Simulation summary

crystal & system & theory & remark & result \\
\hline
bare tungsten(110) & reaction Si2Cl6 → Si(SiCl3)Cl2* + Cl* at a full inhibitor layer of (dimethylamino)trimethylsilane (bound by SiMe3(NMe2) → SiC5H14N* + ½ H2; 2.0 per nm²), less one molecule per cell,, 10 Pa gas pressure, 1.48 nm² cell & transition-state theory on optB88-vdW//r²SCAN+rVV10 & not checked against measurements; an unconfirmed saddle; its electronic state is in doubt; other bonds change too; with estimated vibrations & log10 of the net rate per site in s⁻¹, ignoring competing reactions (250 °C) 4.1; log10 of the net rate per site in s⁻¹, ignoring competing reactions (400 °C) 4.1; log10 of the net rate per site in s⁻¹, ignoring competing reactions (550 °C) 4.0 \\
gas-phase dissociative electron attachment e⁻ + GaMe2(PH3) → GaMe(PH3) + CH3⁻ & - & CCSD(T)//ωB97X-D3(BJ) & not checked against measurements & thermochemical threshold energy at 0 K 1.49 eV \\